DFT results

formula & system & functional & remark & 298 K enthalpy referenced to the isolated reactants [kJ/mol] \\
\hline
reactant complex (RC) of the protolysis GaF3(g) + CH3SH(g) → Ga(CH3S)F2(g) + HF(g) & multiplicity: singlet & PBE0-D3(BJ)//ωB97X-D3(BJ) & not checked against measurements & -110.4 \\
an intermediate of the gas-phase ligand exchange Ni(Me-amd)2 + BH3 → NiH(Me-amd) + BH2N(C(CH3)(NCH3))(CH3) & singlet, with both the old and the new bonds; Me-amd: N,N'-dimethylacetamidinate & PW6B95-D3(BJ)//ωB97X-D3(BJ) & not checked against measurements; spin-contaminated & -221.6 \\
the reactant complex of the gas-phase oxidative addition RhCp + PH3 → RhH(PH2)Cp & triplet & PBE0-D3(BJ)//ωB97X-D3(BJ) & not checked against measurements & -160.8 \\
an intermediate of the gas-phase reaction Ru(C2H5)Cp(CO)2 + HOSiH2OSiH2OH → Ru(OSiH2OSiH2OH)Cp(CO)2 + C2H6 & singlet, whose only reacting bonds are the old Ru-C and the old H-O and the new H-C; path: proton relay through the neighboring OH; second reactant: a molecular model of a pair of neighbouring silanols; surface modeled: silica & r²SCAN-D4//ωB97X-D3(BJ) & not checked against measurements & 121.4 \\
reactant complex (RC) of the protolysis Ti(CH3)Cl3(g) + HCOOH(g) → Ti(HCOO)(CH3)Cl2(g) + HCl(g) & multiplicity: singlet & r²SCAN-D4//ωB97X-D3(BJ) & not checked against measurements & -42.6 \\
product complex of the gas-phase protolysis Rh(C2H4)2(acac) + N2H4 → Rh(NH2NH)(C2H4)2 + Hacac & singlet; Hacac: acetylacetone (enol), acac: acetylacetonate & ωB97M-V//ωB97X-D3(BJ) & not checked against measurements & 57.8 \\
the product complex of the gas-phase silylation TaCp(CO)4 + SiH4 → Ta(SiH3)(CO)4 + CpH & singlet & PW6B95-D3(BJ)//ωB97X-D3(BJ) & not checked against measurements & 101.1 \\
intermediate of the gas-phase reaction CoCp(CO) + Si(OH)3(Si(OH)3) → Co(Si(OH)3)2Cp(CO) & triplet, with both the old and the new bonds; second reactant: a molecular model of an oxygen vacancy, which is an Si-Si bond; surface modeled: silica & r²SCAN-D4//ωB97X-D3(BJ) & not checked against measurements & -43.5 \\
gas-phase WH3Br2 + AlH3 ligand-exchange product complex before dissociation into WH4Br and AlH2Br & spin-1/2 state & r²SCAN-D4//ωB97X-D3(BJ) & not checked against measurements; strong spin-orbit coupling is left out & -198.6 \\
intermediate in the gas-phase formation of Ru(CH3)Cl(CO)3 and Al(CH3)2Cl from RuCl2(CO)3 and Al(CH3)3 via ligand exchange & singlet state, old and new bonds both present & ωB97M-V//ωB97X-D3(BJ) & not checked against measurements & -173.2 \\
the reactant complex of the gas-phase abstraction Ta((CH3)3CN)(N(CH3)2)3 + CH3 → Ta(CH3C(CH2)(CH3)N)(N(CH3)2)3 + CH4 & doublet & PBE0-D3(BJ)//ωB97X-D3(BJ) & not checked against measurements & -5.2 \\
an intermediate of the gas-phase ligand exchange Ir(acac)(cod) + BCl3 → Ir(cod)Cl + BCl2OC(CH3)(CHC(CH3)(O)) & singlet, with both the old and the new bonds; acac: acetylacetonate, cod: 1,5-cyclooctadiene & PW6B95-D3(BJ)//ωB97X-D3(BJ) & not checked against measurements & -41.6 \\
reactant complex (RC) of the protolysis Ta(CH3)3Cl2(g) + HI(g) → Ta(CH3)3ClI(g) + HCl(g) & multiplicity: singlet & ωB97M-V//ωB97X-D3(BJ) & not checked against measurements & -8.9 \\
an intermediate of the gas-phase ligand exchange RuCl4 + AlI3 → RuCl3I + AlClI2 & singlet, with both the old and the new bonds & PW6B95-D3(BJ)//ωB97X-D3(BJ) & not checked against measurements; a ground state's spin is unsure; spin-contaminated & -109.2 \\
pre-reaction complex of the gas-phase protolysis ZrF4 + (CH3)3CNH2 → Zr((CH3)3CNH)F3 + HF & multiplicity: singlet & ωB97M-V//ωB97X-D3(BJ) & not checked against measurements & -105.4 \\
product complex of the gas-phase protolysis Rh(CH2CHCHCH2)Cp + HBr → Rh(CH2CHCHCH2)Br + CpH & multiplicity: singlet & PW6B95-D3(BJ)//ωB97X-D3(BJ) & not checked against measurements & -27.2 \\